Computed values

| compound | case | theory | remark | shortest Zn(adsorbate)-Ru(surface) bond length [Å] | largest change in zinc-carbon bond length on adsorption [Å] |
|---|---|---|---|---|---|
| ZnMe2 adsorbed on bare Ru(0001) | molecular adsorption, coverage 0.99 nm⁻² | r2SCAN+rVV10 | at best metastable, as a reacted form is lower in r2SCAN+rVV10 | 2.51 | 0.063 |